Calculated properties

compound, system, method, remark, activation barrier (from the adsorbed state) [eV]
amorphous HfO2 with 6.7 OH per nm², "reaction [C2H5O]* + Hf(NEtMe)4 → NEtMe* + [C2H5O]Hf(NEtMe)3 (Hf(NEtMe)4 = tetrakis(ethylmethylamido)hafnium) at a full inhibitor layer of ethanol (bound by EtOH + OH* → C2H5O* + H2O; 5.9 per nm²), 1.19 nm² cell", r2SCAN+rVV10, "not checked against measurements; crowded by its periodic images; from a constrained structure, not a true saddle; one patch of a glass that a learned potential made", 2.89